1. La4NdO3 (space group P6_3/mmc, no. 194): r²SCAN E_form -2.23 eV/atom